Relaxed structures from a DFT study of these cases:
- an O vacancy with 2 N in place of 2 O beside it near the interface of Al2SiO5 on GaN(0001)
- an O vacancy near the interface of Al2SiO5 on GaN(0001)

They can include metastable forms and reference structures, such as a clean host or a free molecule. Learned potentials proposed many of the starting structures, and made any amorphous part.

A periodic cell (Al30Ga75H4N77O73Si15, charge -2), relaxed in r2SCAN:
274
Lattice="11.4785 0 0 -0.4415 11.47 0 0.5053 -0.5656 23.5528" pbc="T T T"
N 3.588 0.891 0.029
N 0.477 1.64 0.035
N 7.235 8.603 0.011
N 0.99 10.113 0.04
N 2.719 3.933 0.07
N 8.091 5.535 0.066
N 10.289 7.832 0.061
N 9.375 10.861 0.058
Ga 8.442 0.715 0.47
Ga 5.382 1.472 0.518
Ga 7.574 3.707 0.523
Ga 3.66 7.491 0.544
Ga 10.687 2.973 0.629
Ga 4.537 4.475 0.565
Ga 1.44 5.26 0.632
Ga 9.888 5.987 0.604
Ga 6.718 6.819 0.604
Ga 5.847 9.819 0.553
Ga 2.823 10.517 0.581
Ga 2.247 2.166 0.672
Ga 0.589 8.308 0.656
Ga 8.93 9.068 0.698
Ga -0.335 11.365 0.7
N 8.472 0.671 2.465
N 5.397 1.426 2.494
N 7.603 3.724 2.503
N 4.521 4.477 2.546
N 3.63 7.531 2.539
N 5.852 9.857 2.529
N 2.766 10.593 2.549
N 2.301 2.171 2.602
N 10.698 2.959 2.582
N 1.441 5.269 2.582
N 9.835 6.02 2.563
N 6.735 6.793 2.568
N 0.572 8.309 2.589
N 8.952 9.082 2.622
N -0.34 11.36 2.621
Ga 6.721 0.164 3.165
Ga 3.648 0.902 3.196
Ga 0.536 1.683 3.239
Ga 8.914 2.45 3.158
Ga 5.843 3.211 3.162
Ga 2.767 3.973 3.193
Ga 11.151 4.746 3.207
Ga 8.053 5.506 3.172
Ga 4.963 6.263 3.174
Ga 1.897 7.037 3.232
Ga 10.278 7.797 3.224
Ga 7.161 8.573 3.199
Ga 4.089 9.315 3.176
Ga 1.011 10.096 3.225
Ga 9.352 10.883 3.206
N 6.726 0.163 5.126
N 8.93 2.451 5.113
N 5.84 3.217 5.12
N 8.055 5.509 5.129
N 4.963 6.273 5.136
N 4.081 9.329 5.144
N 3.639 0.914 5.153
N 0.551 1.683 5.182
N 2.758 3.973 5.15
N 11.152 4.747 5.152
N 1.885 7.043 5.175
N 10.276 7.811 5.172
N 7.162 8.571 5.151
N 1.001 10.105 5.171
N 9.373 10.88 5.151
Ga 11.585 -0.104 5.813
Ga 8.489 0.68 5.784
Ga 5.402 1.441 5.78
Ga 2.324 2.196 5.814
Ga 10.693 2.962 5.777
Ga 7.605 3.723 5.766
Ga 4.522 4.495 5.788
Ga 1.443 5.253 5.793
Ga 9.817 6.016 5.783
Ga 6.724 6.777 5.786
Ga 3.657 7.546 5.81
Ga 0.571 8.324 5.815
Ga 8.928 9.089 5.777
Ga 5.84 9.848 5.792
Ga 2.768 10.602 5.819
N 8.499 0.683 7.723
N 5.393 1.452 7.721
N 10.705 2.966 7.716
N 7.603 3.718 7.704
N 4.512 4.506 7.738
N 1.447 5.263 7.733
N 9.823 6.02 7.725
N 6.722 6.773 7.74
N 8.929 9.094 7.717
N 5.839 9.848 7.744
N 11.585 -0.106 7.769
N 2.323 2.2 7.777
N 3.656 7.543 7.76
N 0.587 8.344 7.76
N 2.765 10.603 7.779
Ga 6.724 0.185 8.345
Ga 10.277 7.829 8.319
Ga 3.657 0.914 8.417
Ga 0.534 1.692 8.38
Ga 8.937 2.476 8.386
Ga 5.84 3.24 8.396
Ga 2.761 4.003 8.416
Ga 11.165 4.745 8.35
Ga 8.047 5.482 8.374
Ga 4.964 6.267 8.437
Ga 1.891 7.036 8.408
Ga 7.171 8.561 8.375
Ga 4.083 9.313 8.436
Ga 9.36 10.869 8.395
Ga 1.005 10.126 8.461
N 10.301 7.849 10.228
N 6.715 0.211 10.264
N 0.531 1.693 10.329
N 8.97 2.482 10.306
N 5.802 3.259 10.31
N 11.176 4.75 10.287
N 8.069 5.472 10.305
N 1.884 7.035 10.341
N 7.168 8.548 10.316
N 9.335 10.867 10.349
N 3.652 0.902 10.38
N 2.732 4.018 10.386
N 4.967 6.256 10.41
N 4.087 9.282 10.387
N 1 10.162 10.463
Ga 9.846 6.061 10.76
Ga 8.462 0.722 10.916
Ga 2.305 2.201 10.886
Ga 6.762 6.747 10.937
Ga 0.56 8.319 10.929
Ga 5.865 9.872 10.911
Ga 11.51 -0.06 11.009
Ga 5.421 1.474 10.951
Ga 10.703 2.997 10.956
Ga 1.4 5.288 11.05
Ga 8.94 9.046 10.985
Ga 4.506 4.485 11.057
Ga 3.63 7.509 11.124
Ga 2.831 10.583 11.117
Ga 7.594 3.706 11.218
H 9.122 8.881 12.492
O 10.025 6.134 12.587
O 6.114 10.314 12.616
O 2.26 2.098 12.742
O 0.878 8.229 12.736
O 8.393 1.027 12.777
O 5.462 1.806 12.815
O 11.127 3.177 12.821
O 7.024 6.515 12.769
O 11.14 0.365 12.851
O 1.12 5.42 12.947
O 3.52 7.049 12.889
O 3.363 10.413 12.874
O 4.18 4.173 12.953
Al 7.18 2.298 13.33
Al 0.626 1.811 13.499
Al 3.889 2.263 13.613
Al 10.935 4.851 13.568
Al 8.574 6.067 13.581
Al 9.557 0.15 13.802
Al 2.142 6.601 13.825
Si 6.446 10.074 14.137
Si 0.576 8.895 14.165
O 8.143 10.115 14.154
N 9.199 4.624 14.422
Al 6.375 7.078 14.375
O 1.324 10.307 14.35
Si 2.89 10.816 14.353
Si 4.28 4.779 14.494
O 3.514 0.901 14.624
O 5.856 8.664 14.641
O 10.541 8.942 14.594
O 8.152 7.319 14.796
O 5.549 5.644 14.862
N 7.394 2.469 15.081
O 1.302 7.675 15.071
O 6.423 -0.298 15.191
O 0.857 1.76 15.169
O 4.097 3.265 15.177
O 2.95 5.518 15.153
Al 8.925 8.862 15.17
O 9.876 0.818 15.335
O 11.323 5.44 15.456
O 3.499 10.255 15.827
Si 9.765 4.916 15.934
Al 8.935 2.05 16.017
Al 0.347 6.856 16.402
Si 6.558 2.467 16.502
Al 0.936 0.798 16.558
Al 5.545 -0.385 16.672
O 10.035 3.417 16.669
O 8.793 9.586 16.695
O 5.227 1.506 16.814
Al 3.514 2.394 16.768
O 0.689 10.526 16.795
O 1.73 3.536 16.964
O 9.349 6.065 16.97
Al 2.765 5.029 17.056
O 2.612 0.938 17.247
O 6.436 3.906 17.192
Al 2.561 10.627 17.35
O 7.752 1.658 17.417
O 11.106 8.097 17.374
O 1.531 6.241 17.506
Al 11.616 3.194 17.613
O 3.889 6.579 17.746
O 6.629 6.796 17.771
O 6.438 10.084 17.831
O 11.425 1.413 17.947
O 3.926 3.817 17.869
Si 0.277 9.425 17.936
Si 8.075 9.791 18.092
O 1.925 9.07 18.22
O 4.102 10.768 18.209
Al 8.326 6.683 18.295
Al 2.459 7.384 18.527
Si 5.278 6.86 18.599
Al 5.525 3.984 18.653
O 9.036 -0.237 18.781
O 8.319 8.398 18.923
O 11.196 4.144 19.012
O 11.076 10.241 19.106
Al 10.66 0.286 19.171
Al 7.643 1.517 19.217
Al 5.31 10.072 19.27
O 8.733 5.303 19.393
O 4.843 8.261 19.363
O 9.126 2.528 19.533
O 6.327 2.729 19.622
O 5.373 5.516 19.598
Si 9.714 4.083 19.664
O 6.778 0.09 19.971
O 2.075 6.947 20.105
O 10.713 0.909 20.906
O 5.296 9.968 21.155
O 1.768 -0.407 21.282
O 1.442 2.55 21.303
O 4.633 2.609 21.349
O 10.167 3.788 21.28
O 2.321 4.707 21.33
O 9.385 7.341 21.308
O 6.368 7.436 21.327
O 7.955 9.914 21.329
O 7.67 1.769 21.401
Si 6.296 2.832 21.427
O 0.229 8.634 21.436
O 2.924 8.974 21.403
Al 9.437 2.106 21.485
O 6.745 4.385 21.505
Al 5.716 5.795 21.509
O 0.247 5.993 21.474
Si 2.453 6.327 21.529
O 4.082 6.609 21.538
Al 4.616 8.366 21.527
Si 6.662 10.858 21.48
Al 0.465 4.211 21.602
Al 7.913 8.181 21.628
Al 0.843 0.965 21.715
Al 3.074 3.181 21.769
Si 1.521 9.562 21.815
Si 10.87 7.302 21.851
H 4.056 0.325 22.56
H 8.564 4.981 22.598
H 9.892 10.23 22.59
N 7.145 -0.37 23.288
N 9.474 1.919 23.418
N 6.321 2.644 23.411
N 2.323 6.493 23.387
N 11.709 4.146 23.53
N 5.504 5.676 23.529
N 4.631 8.688 23.511

A periodic cell (Al30Ga75H4N77O73Si15), relaxed in r2SCAN:
274
Lattice="11.4785 0 0 -0.4415 11.47 0 0.5053 -0.5656 23.5528" pbc="T T T"
N 3.594 0.909 0.049
N 0.482 1.66 0.036
N 10.294 7.847 0.047
N 7.243 8.645 0.03
N 1.005 10.13 0.035
N 2.73 3.949 0.071
N 8.094 5.552 0.075
N 9.384 10.884 0.074
Ga 8.431 0.718 0.496
Ga 7.575 3.723 0.527
Ga 3.686 7.512 0.543
Ga 5.389 1.471 0.552
Ga 10.682 2.987 0.623
Ga 4.549 4.487 0.558
Ga 1.448 5.275 0.625
Ga 9.895 6.008 0.596
Ga 6.738 6.855 0.607
Ga 0.595 8.326 0.635
Ga 5.857 9.864 0.568
Ga 2.831 10.534 0.586
Ga 2.251 2.181 0.675
Ga 8.949 9.088 0.698
Ga -0.324 11.38 0.695
N 8.476 0.684 2.497
N 5.398 1.444 2.529
N 7.603 3.735 2.514
N 4.53 4.487 2.548
N 3.638 7.541 2.54
N 2.302 2.186 2.611
N 10.695 2.969 2.586
N 1.447 5.28 2.582
N 9.839 6.032 2.567
N 6.743 6.807 2.578
N 0.579 8.319 2.578
N 8.961 9.095 2.631
N 5.855 9.872 2.553
N 2.771 10.606 2.56
N -0.333 11.373 2.623
Ga 6.723 0.176 3.178
Ga 3.646 0.914 3.2
Ga 0.537 1.695 3.233
Ga 8.916 2.463 3.165
Ga 5.846 3.225 3.176
Ga 2.772 3.986 3.186
Ga 11.156 4.756 3.195
Ga 8.06 5.517 3.169
Ga 4.969 6.274 3.164
Ga 1.902 7.049 3.22
Ga 10.288 7.81 3.212
Ga 7.169 8.59 3.194
Ga 4.093 9.326 3.174
Ga 1.014 10.105 3.214
Ga 9.361 10.896 3.205
N 8.927 2.462 5.142
N 8.058 5.513 5.149
N 4.962 6.276 5.138
N 6.725 0.173 5.151
N 3.638 0.924 5.168
N 0.55 1.693 5.19
N 5.846 3.228 5.153
N 2.763 3.982 5.157
N 11.156 4.752 5.155
N 1.886 7.05 5.173
N 10.282 7.821 5.17
N 7.165 8.582 5.157
N 4.08 9.334 5.152
N 1 10.113 5.17
N 9.374 10.891 5.161
Ga 11.587 -0.097 5.805
Ga 8.488 0.683 5.781
Ga 5.398 1.446 5.78
Ga 2.322 2.207 5.807
Ga 10.697 2.971 5.771
Ga 7.608 3.732 5.778
Ga 4.519 4.506 5.786
Ga 1.446 5.261 5.782
Ga 9.831 6.029 5.761
Ga 6.719 6.79 5.76
Ga 3.656 7.55 5.797
Ga 0.576 8.332 5.802
Ga 8.934 9.096 5.763
Ga 5.838 9.852 5.784
Ga 2.765 10.608 5.806
N 8.49 0.681 7.745
N 5.386 1.454 7.747
N 10.7 2.969 7.734
N 1.445 5.262 7.736
N 9.838 6.034 7.722
N 6.712 6.783 7.727
N 8.932 9.097 7.714
N 11.58 -0.101 7.773
N 2.318 2.208 7.784
N 7.605 3.727 7.778
N 4.509 4.508 7.763
N 3.656 7.535 7.757
N 0.593 8.348 7.758
N 5.833 9.85 7.751
N 2.761 10.608 7.776
Ga 6.712 0.176 8.347
Ga 11.169 4.751 8.346
Ga 8.064 5.549 8.304
Ga 10.287 7.846 8.307
Ga 7.175 8.564 8.348
Ga 3.637 0.912 8.409
Ga 0.537 1.69 8.373
Ga 8.959 2.446 8.356
Ga 5.804 3.231 8.368
Ga 2.749 4.006 8.421
Ga 4.964 6.276 8.438
Ga 1.892 7.037 8.397
Ga 4.068 9.309 8.412
Ga 1.003 10.129 8.446
Ga 9.361 10.864 8.387
N 10.305 7.865 10.226
N 6.688 0.191 10.287
N 0.511 1.696 10.329
N 11.172 4.748 10.292
N 8.086 5.54 10.291
N 1.883 7.027 10.334
N 7.177 8.535 10.289
N 3.636 0.912 10.379
N 8.953 2.465 10.385
N 5.815 3.254 10.392
N 2.738 4.013 10.403
N 4.977 6.251 10.425
N 4.063 9.272 10.367
N 9.317 10.881 10.35
N 0.996 10.17 10.457
Ga 7.612 3.759 10.629
Ga 9.89 6.09 10.772
Ga 5.843 9.826 10.846
Ga 2.283 2.199 10.895
Ga 0.572 8.326 10.917
Ga 11.505 -0.064 10.995
Ga 8.42 0.67 10.957
Ga 5.39 1.432 10.97
Ga 10.732 3.008 10.986
Ga 6.743 6.784 10.981
Ga 8.935 9.051 10.975
Ga 4.476 4.516 11.11
Ga 1.404 5.293 11.057
Ga 3.618 7.508 11.123
Ga 2.821 10.58 11.107
H 9.099 8.899 12.486
O 10.022 6.12 12.599
O 6.137 10.018 12.591
O 0.907 8.21 12.714
O 11.101 0.359 12.832
O 8.227 0.837 12.831
O 5.37 1.665 12.84
O 2.208 2.092 12.75
O 11.101 3.17 12.845
O 7.019 6.486 12.811
O 3.541 7.011 12.882
O 3.401 10.426 12.854
O 4.191 4.123 12.988
O 1.128 5.402 12.954
Al 0.581 1.791 13.53
Al 3.805 2.267 13.632
Al 10.944 4.849 13.594
Al 8.588 6.073 13.612
Al 9.562 0.077 13.784
Al 2.171 6.566 13.836
Al 6.788 1.288 13.857
Si 0.604 8.87 14.142
Si 6.484 9.914 14.11
O 8.145 10.043 14.204
O 1.345 10.284 14.322
Si 2.898 10.806 14.331
N 9.193 4.612 14.443
Si 4.289 4.74 14.539
Al 6.391 7.036 14.471
O 10.56 8.934 14.54
O 3.489 0.887 14.626
O 8.17 7.312 14.828
O 5.876 8.631 14.828
O 6.382 -0.218 14.916
O 5.56 5.6 14.903
N 7.302 2.486 15.04
O 1.333 7.662 15.056
O 9.806 0.881 15.246
O 0.841 1.732 15.193
O 4.075 3.233 15.212
O 2.963 5.499 15.173
Al 8.995 8.823 15.224
O 11.322 5.462 15.446
O 3.557 10.252 15.786
Al 8.928 2.161 15.913
Si 9.773 4.94 15.954
Al 0.396 6.852 16.401
Si 6.563 2.501 16.524
Al 5.569 -0.397 16.624
Al 0.981 0.806 16.602
O 10.054 3.436 16.662
O 8.909 9.66 16.689
O 5.267 1.478 16.793
Al 3.527 2.394 16.829
O 0.728 10.526 16.779
O 1.742 3.524 17.015
O 9.344 6.078 16.988
Al 2.784 5.018 17.122
O 6.439 3.922 17.227
O 2.652 0.923 17.267
O 11.118 8.103 17.316
Al 2.591 10.6 17.337
O 7.807 1.716 17.363
O 1.537 6.228 17.537
Al 11.611 3.188 17.652
O 6.635 6.787 17.74
O 6.462 10.141 17.661
O 3.89 6.564 17.802
O 3.955 3.8 17.92
Si 0.287 9.421 17.91
O 11.442 1.408 17.966
Si 8.092 9.845 18.036
O 1.931 9.053 18.206
O 4.133 10.738 18.158
Al 8.319 6.699 18.319
Si 5.308 6.87 18.608
Al 2.455 7.376 18.57
O 9.037 -0.183 18.743
Al 5.562 3.979 18.715
O 8.275 8.451 18.866
O 11.15 4.117 19.044
Al 7.67 1.462 19.131
O 11.065 10.22 19.076
Al 10.676 0.272 19.183
Al 5.351 10.09 19.24
O 4.918 8.295 19.343
O 8.716 5.315 19.421
O 9.056 2.522 19.62
O 6.362 2.684 19.647
O 5.432 5.533 19.618
Si 9.677 4.081 19.722
O 6.777 0.06 19.816
O 2.071 6.959 20.154
O 10.72 0.896 20.905
O 5.338 10.061 21.167
O 1.772 -0.394 21.272
O 1.429 2.577 21.3
O 4.607 2.597 21.331
O 10.133 3.75 21.321
O 2.324 4.74 21.348
O 6.408 7.483 21.338
O 9.375 7.481 21.288
O 7.971 10.05 21.337
Si 6.261 2.784 21.443
O 11.582 5.963 21.414
O 0.275 8.626 21.429
O 2.966 9.01 21.397
Si 7.135 -0.424 21.457
O 7.602 1.5 21.454
Al 9.415 2.049 21.493
O 6.757 4.332 21.504
Al 5.786 5.817 21.52
Si 2.545 6.348 21.549
O 4.149 6.651 21.529
Al 0.437 4.232 21.606
Al 4.673 8.441 21.553
Al 0.852 0.98 21.714
Al 7.913 8.309 21.653
Al 3.058 3.198 21.771
Si 10.856 7.324 21.824
Si 1.548 9.575 21.806
H 4.075 0.341 22.58
H 8.573 4.988 22.606
H 9.885 10.263 22.605
N 7.146 -0.362 23.348
N 9.46 1.922 23.423
N 6.322 2.637 23.402
N 2.345 6.51 23.378
N 11.714 4.164 23.538
N 5.531 5.689 23.528
N 4.648 8.71 23.526

A periodic cell (Al30Ga75H4N77O73Si15, charge +3, net moment 1 μB), relaxed in r2SCAN:
274
Lattice="11.4785 0 0 -0.4415 11.47 0 0.5053 -0.5656 23.5528" pbc="T T T"
N 7.254 8.613 0.024
N 1.003 10.141 0.049
N 3.593 0.926 0.053
N 0.474 1.669 0.07
N 2.704 3.957 0.1
N 8.08 5.553 0.071
N 10.296 7.845 0.055
N 9.39 10.879 0.074
N 4.963 6.279 0.344
Ga 8.473 0.739 0.493
Ga 5.391 1.482 0.515
Ga 7.575 3.733 0.569
Ga 9.888 6.008 0.628
Ga 3.586 7.584 0.604
Ga 5.879 9.845 0.589
Ga 2.812 10.576 0.631
Ga 2.243 2.186 0.714
Ga 10.691 3.009 0.659
Ga 4.485 4.441 0.671
Ga 1.433 5.296 0.654
Ga 6.773 6.854 0.661
Ga 0.589 8.337 0.671
Ga 8.956 9.091 0.723
Ga -0.326 11.385 0.729
N 8.477 0.688 2.481
N 5.406 1.439 2.496
N 7.601 3.739 2.533
N 5.861 9.875 2.545
N 2.296 2.187 2.636
N 10.693 2.977 2.604
N 4.511 4.478 2.618
N 1.436 5.29 2.602
N 9.83 6.035 2.581
N 6.742 6.809 2.612
N 3.619 7.565 2.579
N 0.568 8.327 2.6
N 8.954 9.095 2.639
N 2.764 10.614 2.58
N -0.339 11.373 2.644
Ga 6.727 0.183 3.184
Ga 3.65 0.922 3.216
Ga 8.916 2.463 3.187
Ga 5.849 3.212 3.201
Ga 2.742 3.985 3.235
Ga 11.147 4.762 3.228
Ga 8.059 5.514 3.21
Ga 4.957 6.283 3.201
Ga 10.279 7.813 3.244
Ga 7.171 8.596 3.231
Ga 4.092 9.347 3.208
Ga 9.356 10.894 3.229
Ga 0.53 1.693 3.262
Ga 1.88 7.056 3.261
Ga 1.007 10.11 3.252
N 6.724 0.168 5.15
N 3.637 0.92 5.175
N 0.54 1.682 5.209
N 8.924 2.452 5.154
N 5.844 3.217 5.163
N 2.746 3.977 5.186
N 11.146 4.749 5.177
N 8.053 5.508 5.173
N 4.954 6.279 5.158
N 1.874 7.051 5.202
N 10.273 7.818 5.192
N 7.162 8.581 5.18
N 4.079 9.34 5.167
N 0.993 10.109 5.198
N 9.367 10.878 5.178
Ga 11.576 -0.106 5.835
Ga 8.487 0.671 5.799
Ga 5.395 1.436 5.791
Ga 2.313 2.193 5.822
Ga 10.694 2.964 5.79
Ga 7.605 3.723 5.793
Ga 4.513 4.5 5.79
Ga 1.434 5.262 5.81
Ga 9.826 6.029 5.79
Ga 6.713 6.788 5.783
Ga 3.649 7.555 5.814
Ga 0.562 8.332 5.838
Ga 8.931 9.088 5.804
Ga 5.835 9.852 5.807
Ga 2.757 10.606 5.83
N 9.834 6.026 7.747
N 6.707 6.776 7.744
N 11.566 -0.121 7.806
N 8.494 0.659 7.761
N 5.38 1.439 7.75
N 2.305 2.185 7.793
N 10.699 2.956 7.751
N 7.604 3.715 7.789
N 4.504 4.497 7.757
N 1.435 5.258 7.757
N 3.651 7.539 7.765
N 0.577 8.34 7.794
N 8.928 9.073 7.761
N 5.826 9.845 7.769
N 2.748 10.595 7.799
Ga 8.06 5.54 8.311
Ga 6.711 0.17 8.352
Ga 3.63 0.899 8.413
Ga 0.527 1.669 8.39
Ga 8.957 2.428 8.355
Ga 5.798 3.218 8.354
Ga 2.744 3.985 8.395
Ga 11.157 4.739 8.356
Ga 4.95 6.268 8.424
Ga 1.892 7.037 8.401
Ga 10.285 7.821 8.365
Ga 7.158 8.557 8.372
Ga 4.061 9.305 8.435
Ga 9.352 10.839 8.429
Ga 0.993 10.117 8.479
N 6.694 0.195 10.286
N 11.164 4.726 10.31
N 8.082 5.523 10.301
N 1.9 7.023 10.339
N 10.316 7.814 10.306
N 7.144 8.525 10.322
N 3.627 0.899 10.386
N 0.495 1.66 10.357
N 8.951 2.444 10.382
N 5.811 3.234 10.374
N 2.736 3.978 10.367
N 4.957 6.237 10.4
N 4.054 9.272 10.399
N 9.301 10.829 10.416
N 0.981 10.148 10.511
Ga 7.604 3.735 10.596
Ga 9.874 6.041 10.827
Ga 5.382 1.423 10.947
Ga 2.272 2.18 10.88
Ga 5.833 9.839 10.858
Ga 11.482 -0.094 11.042
Ga 8.421 0.658 10.972
Ga 10.718 2.98 10.972
Ga 4.472 4.498 11.047
Ga 1.428 5.271 10.969
Ga 6.717 6.755 10.954
Ga 0.598 8.3 10.957
Ga 8.912 8.994 11.015
Ga 3.634 7.496 11.133
Ga 2.812 10.579 11.126
H 8.958 8.614 12.499
O 6.016 10.254 12.6
O 9.906 5.841 12.698
O 8.26 0.938 12.848
O 5.348 1.674 12.842
O 2.189 2.087 12.753
O 6.911 6.373 12.782
O 1.028 8.149 12.773
O 11.062 0.358 12.902
O 11.076 3.128 12.864
O 4.18 4.127 12.906
O 1.174 5.399 12.862
O 3.58 7.026 12.914
O 3.351 10.531 12.895
Al 0.581 1.761 13.515
Al 11.115 4.784 13.498
Al 3.786 2.264 13.599
Al 8.414 5.859 13.615
Al 6.783 1.277 13.781
Al 2.106 6.646 13.759
Al 9.533 0.174 13.884
Si 6.473 9.985 14.068
O 8.128 10.077 14.057
Si 0.592 8.813 14.188
Si 4.243 4.782 14.423
Al 6.328 7.043 14.411
O 10.527 9.001 14.385
Si 2.89 10.836 14.39
O 1.4 10.172 14.465
N 8.747 4.391 14.625
O 3.396 0.943 14.701
O 8.142 7.211 14.736
O 5.902 8.671 14.753
O 6.46 -0.14 14.945
N 7.277 2.62 14.948
O 5.49 5.626 14.899
Al 8.94 8.756 14.944
O 4.091 3.266 15.116
O 2.886 5.481 15.057
O 1.098 7.504 15.089
O 0.652 1.619 15.193
O 11.169 5.193 15.269
O 9.458 0.838 15.447
O 3.643 10.34 15.832
Si 9.693 4.679 15.961
Al 11.545 6.698 16.454
O 8.822 9.432 16.475
Al 5.64 -0.299 16.623
Al 1.092 0.831 16.606
Si 6.731 2.541 16.576
O 5.367 1.576 16.72
Al 3.607 2.399 16.691
O 10.052 3.321 16.834
O 1.742 3.469 16.879
Al 2.731 5.022 16.892
O 9.664 6.069 16.9
O 0.792 10.578 16.874
Al 9.494 1.418 17.041
O 6.585 3.995 17.174
O 2.718 0.984 17.314
O 1.451 6.145 17.425
O 11.163 8.126 17.402
Al 2.688 10.642 17.399
O 7.765 1.694 17.548
O 3.887 6.65 17.509
O 6.751 6.847 17.455
Al 11.69 3.255 17.658
O 3.961 3.885 17.706
O 6.565 10.258 17.659
O 11.316 1.402 17.88
Si 8.175 9.797 17.852
Si 0.398 9.415 17.959
Al 8.423 6.757 18.143
Si 5.349 6.998 18.216
O 2.043 9.05 18.177
O 4.248 10.887 18.195
O 9.344 -0.19 18.3
Al 2.439 7.312 18.397
Al 5.505 4.1 18.52
O 8.364 8.47 18.778
O 5.052 8.353 19.031
O 11.284 4.181 19.062
Al 5.467 10.093 19.168
O 11.224 10.193 19.181
Al 10.77 0.175 19.28
O 8.771 5.353 19.256
O 5.435 5.697 19.302
Al 7.518 1.825 19.435
O 9.165 2.597 19.452
O 6.171 2.937 19.638
Si 9.76 4.152 19.633
O 7.098 0.155 20.005
O 2.233 6.925 20.018
O 10.688 0.939 20.913
Al 5.66 6.004 21.03
O 5.377 9.988 21.028
O 1.751 -0.365 21.298
O 7.649 2.156 21.344
O 1.415 2.582 21.318
O 10.159 3.882 21.26
O 2.39 4.715 21.327
O 9.431 7.289 21.28
O 6.385 7.544 21.29
O 8.063 9.864 21.317
O 4.588 2.46 21.428
O 0.26 8.656 21.436
O 2.942 9.027 21.384
Al 9.446 2.208 21.53
O 0.396 6.061 21.466
Si 2.444 6.345 21.504
Si 6.764 10.792 21.469
Si 6.156 2.96 21.581
Al 0.499 4.246 21.605
O 6.331 4.576 21.645
O 4.124 6.667 21.586
Al 7.978 8.148 21.674
Al 4.609 8.477 21.653
Al 0.837 1 21.77
Al 3.067 3.171 21.806
Si 1.534 9.604 21.827
Si 10.915 7.322 21.854
H 4.049 0.374 22.584
H 8.579 5.024 22.604
H 9.907 10.24 22.608
N 7.185 -0.338 23.238
N 9.468 1.954 23.424
N 2.335 6.53 23.387
N 6.304 2.695 23.451
N 11.706 4.181 23.525
N 4.646 8.757 23.545
